Computed values

r²SCAN predicts that C1 N11 O6 Sc18 in Pmm2 has a minimum plasma energy over polarizations of 4.38 eV, a middle principal plasma frequency normalised by the highest of 0.90, a solar absorptance αs (flat surface) of 48 %, a luminous transmittance in daylight (200 nm film) of 21 %, a plasmonic figure of merit −ε′/ε″ at 555 nm of 0.00 and a reflectance (555 nm) of 7 %.
r²SCAN predicts that Ge3 Mo4 Zr1 in I4/mcm has a mass per unit volume of 8.98 g/cm^3, an energy above the convex hull of competing phases of 238 meV/atom, an energy of cohesion of 5.08 eV/atom and a Fermi-level density of states of 0.68 per eV per atom.
r²SCAN gives Al1 B3 Be1 O7 in P-43m a mass per unit volume of 3.10 g/cm^3, an energy above the convex hull of competing phases of -26 meV/atom and an energy of cohesion of 6.66 eV/atom.
r²SCAN gives Eu2Ta4WMoS12 in Amm2 (remark: the magnetic order is undecided) a maximum atomic magnetic moment μ_max of 6.80 Bohr magnetons, a magnetic polarization J of 0.39 T and an energy of the lowest non-ferromagnetic order relative to the ferromagnetic state of 0.0 meV per magnetic atom.